| formula | space group | method | result |
|---|---|---|---|
| Si5C | P3m1 | DFT (LDA) | DOS near E_F (about ±0.2 eV) 0.140 states/eV per atom |
| BaAuGe2 | R-3m | DFT-PBEsol | DOS near E_F (about ±0.2 eV) 0.320 states/eV per atom; Fermi-surface average of v_F 6.782 10⁵ m/s; isotropic shear modulus μ (Hill approximation) 24.90 GPa; Hill-averaged Young's modulus 65.87 GPa; elastic constant C11 115.2 GPa; elastic constant C12 51.29 GPa |